DFT results

compound, space group, case, functional, result
petzite (Ag3AuTe2), -, -, DFT (r2SCAN), static k value 28.4
BaAuTeF, No. 129, holes, HSE06 + SOC, absolute Seebeck coefficient S(T = 300 K) at doping level N = 1e+18 cm⁻³ 484 uV/K; absolute Seebeck coefficient S(T = 300 K) at doping level N = 1e+19 cm⁻³ 287 uV/K; absolute Seebeck coefficient S(T = 300 K) at doping level N = 1e+20 cm⁻³ 102 uV/K; absolute Seebeck coefficient S(T = 300 K) at doping level N = 1e+21 cm⁻³ 38 uV/K